Cs3Rb2CeF9 in P-3m1 by r2SCAN → DOS effective mass md* of the conduction band 34 m_0, effective conduction band density of states (300 K) 5.1e+21 per cm³, CB1–CB2 separation 0.24 eV, DOS effective mass m*_DOS (holes) 39 m_0, valence band effective density of states Nv at 300 K 6.2e+21 per cm³, energy separation ΔE to the next valence band 0.00 eV
Zr3Cu2Al in P4/mmm by r2SCAN → NN Zr–Cu separation 2.77 Å, NN Zr–Al separation 2.97 Å
ScPd2Zn2 in C2/m by r2SCAN → interband contribution to ε2 at 3 eV 9.6, interband contribution to ε2 at 5 eV 8.1
Ti5Co2 in C2/c by r2SCAN → ħω_p 1.55 eV, root-mean-square Fermi velocity 1.74 ×10⁵ m/s, λ × ρ0 37.8 ×10⁻¹⁶ Ω m², ωp,min 1.17 eV, ħω_p (max) 1.84 eV, resistivity–mean free path product along the best axis 26.9 ×10⁻¹⁶ Ω m²
Cu6Au5In in Cmmm by r2SCAN → unscreened intraband plasma energy 7.96 eV, smallest principal value of unscreened ħω_p 7.56 eV, −ε′/ε″ (633 nm) 2.6, solar-weighted absorptance of an optically thick sample 19 %, luminous transmittance of a 10 nm thick film 47 %, width of the energy range where the principal components of Re ε differ in sign 0.00 eV
Ti2NiGe2 in C2/m by r2SCAN → Ge 4p orbital occupancy per atom 3.2, occupied Ge 4p band centre relative to EF -3.77 eV
Y5Ga2Bi2 in Cmce by r²SCAN+rVV10 → avg. Bader vol. (Y) 18.0 Å³, avg. Bader vol. (Ga) 33.4 Å³, avg. Bader vol. (Bi) 44.3 Å³
Cs3CeAc3S8 in R-3m by r²SCAN with spin–orbit coupling → r2SCAN+SOC band gap 1.39 eV
Rb2NaTiOF5 in I4mm by r²SCAN shifted to the HSE06 gap → direct absorption onset at α = 1 μm⁻¹ 6.18 eV, calculated energy difference ΔE (absorption onset minus band gap) 0.11 eV, direct absorption onset at α = 10 μm⁻¹ 6.96 eV, direct absorption coefficient at 589 nm 0.00 per μm, theoretical maximum power conversion efficiency of a 0.5 μm thick solar cell from direct absorption 0.0 %
Sc2RuC2 in P4/mbm by r2SCAN → calculated electronic band gap 0.00 eV
ZrTaCr in Imma by r2SCAN → electronic DOS at the Fermi energy 1.06 per eV per atom
La4Ru3 in C2/m by r2SCAN → modulus of rigidity 12.4 GPa, modulus of elasticity 34.8 GPa, transverse contraction ratio 0.41, crystallographic density Dx 8.25 g/cm3, modulus of hydrostatic compression 60.6 GPa, universal anisotropy index A^U 1.1